compound & symmetry & method & remark & magnetization M [μB/atom] \\
\hline
Zr25Te48 & P2/m & r2SCAN & - & 0.0 \\
LaTh2ON3 & Pnma & r2SCAN+rVV10 & - & 0.0 \\
TeO2 & No. 14 & r2SCAN+rVV10 & - & 0.0 \\
Sr5GeTe3 & No. 63 & r2SCAN+rVV10 & - & 0.0 \\
CaMg3Ni2H8 & No. 4 & r2SCAN & - & 0.0 \\
V4Au2C2N & No. 164 & r2SCAN & the magnetic order is undecided & 0.0 \\
GaO & No. 44 & r2SCAN & - & 0.0 \\
CsVO2(SO4) & No. 57 & r2SCAN & - & 0.0 \\